polar orthorhombic (Pca21) Hf0.25Zr0.75O2 with uncompensated vacancies on 4.69% of the O sites, stress-free, one quasi-random Zr24Hf8O61 cell, single domain, axis 1 the long one and 3 along the polarization as counted from fluorite by DFT-PBEsol (remark: not checked against measurements) => stiffness coefficient C11 360 GPa, stiffness coefficient C22 353 GPa, stiffness coefficient C33 310 GPa, stiffness coefficient C23 114 GPa, stiffness coefficient C13 111 GPa, stiffness coefficient C12 149 GPa
2×1-reconstructed Si(100) with both atoms of each dimer terminated by one H apiece, reaction Mo(MeCp)(CO)2(NO) → Mo(CO)2(NO)* + MeCp* (opening one of the surface's Si-Si bonds; Mo(MeCp)(CO)2(NO) = dicarbonyl(methylcyclopentadienyl)(nitrosyl)molybdenum), cell footprint 1.18 nm² by HSE06-D3(BJ)//r2SCAN+rVV10 (remark: not checked against measurements) => ΔE_r for forming the adsorbed products from the non-interacting reactants 1.45 eV